First-principles data

When Gd on Cd's site in zinc-blende CdS (F-43m) (in the growth that favours it most, with chemical potentials relative to the elements of -3.53 eV for Gd and 0 eV for Cd) is calculated with r2SCAN with HSE06 band edges (remark: the guest's 4f shell is frozen; not checked against measurements), the defect formation energy at the valence band maximum (q = +1) is -0.89 eV and the formation energy with the Fermi level at midgap is 0.17 eV.

When the band of the C-C stretch of CH3 bonded to C (mixed with the rock of CH3 bonded to C; the higher in wavenumber of 2 such; 2 modes per cell) at the reacting site after the step O-H* + SiMe3(NEt2) → O-SiMe2(NEt2)* + CH4 on SiO2 (amorphous, surface OH: 4.1 nm⁻²) (1.5 nm² per periodic cell) is calculated with r2SCAN+rVV10 (remark: such values missed their lab check in r2SCAN+rVV10; one small patch, and a learned potential made the glass; the product may have lower forms), the intensity-weighted average harmonic wavenumber is 1039 cm-1.

We ran PBEsol ΔSCF on r2SCAN geometries on Au on Mg's site in MgO (Fm-3m) (charge -1, atom: O with 5 Mg at 1.93 to 2.11 Å and 1 Au at 2.35 Å, 2.3 Å from the defect) (remark: such values missed their lab check) and found that its O 1s binding energy shift with respect to the pristine bulk is -1.06 eV.

We ran r2SCAN+rVV10 on the reaction Ga-O + NH3 → Ga-NH2 + H-O of one molecule with one Ga-O bond in amorphous InGaZnO4 (at one 1.84 Å bond picked as typical, with the attacked Ga bonded to 4 O, and the leaving O to 2 Ga and 1 Zn at angles of 118° and 122° to the bond, at the transition state) (remark: a learned potential made the glass; other bonds change too; the attacked bond doesn't fully break) and found that its net charge on the attacked Ga by Bader partitioning is 1.89 e, its Bader charge q(O) of the leaving atom is -1.30 e, its net atomic charge of the molecule's N from Bader analysis is -1.41 e and its q_Bader(transferred H) is 0.64 e.

When the H_i–Ti_Hf center in hafnium silicate (I41/amd, no. 141) (charge 0, spin 1/2, about C1 symmetry, nucleus: Ti with 8 O at 2.03 to 2.33 Å, part of the defect and with the most spin) is calculated with PBEsol on HSE06 geometries (remark: transition-metal guests' couplings missed their lab check; the orbital term is left out, and may be large), the ⁴⁷Ti anisotropic hyperfine coupling b (A∥ = a + 2b) is 17.2 MHz.

We ran RPBE-D3//r2SCAN+rVV10 on WCl5 precursor or reactant on a fluorinated hexagonal wurtzite ZnO(10-10) surface with 11.9 fluorine atoms per nm² (non-dissociative adsorption, θ = 0.75 nm⁻²) (remark: not checked against measurements; partly dissociated, with a bond stretched by over 18%; the surface is metastable, as it has a lower form; at best metastable, as a reacted form is lower in r2SCAN+rVV10; a bond of the surface opens) and found that its ΔE_ads (negative means binding) is -0.82 eV.

We ran HSE06 on r2SCAN geometries on an O atom (of a hydroxyl; neighbours In at 2.24 Å (which has 6 O), In at 2.30 Å (6 O), In at 2.32 Å (5 O); H at 0.973 Å; 0.97 Å from the defect) at interstitial H (charge -1; as a hydroxyl; nearest metals In at 2.6 Å, In at 3.0 Å, In at 3.0 Å, In at 3.3 Å and In at 3.3 Å) in amorphous In-Zn oxide (In:Zn = 5:1) (remark: such values missed their lab check; a learned potential made the glass; the structure isn't a minimum in HSE06; it may ionize in a larger cell; metals trap two of the electrons, and in HSE06 such forms are almost never as stable as charge +1; includes a lasting rearrangement of the glass) and found that its NQCC C_Q for ¹⁷O is -6.81 MHz and its η (EFG) is 0.23.

We ran LAK on r2SCAN geometries on an O atom (bonded to 1 Ga and 2 Zn; 2.93 Å from the defect) at interstitial H (charge -1; as a hydroxyl; nearest metals Zn at 2.4 Å, Zn at 2.5 Å, Zn at 2.5 Å, Zn at 2.8 Å and Zn at 3.1 Å) in gallium zinc oxide (amorphous, 1 Ga per 5 Zn) (remark: such values missed their lab check; a learned potential made the glass; it may ionize in a larger cell; metals trap two of the electrons, and in HSE06 such forms are almost never as stable as charge +1; the sign means little, as η is near 1) and found that its NQCC C_Q for ¹⁷O is -3.54 MHz.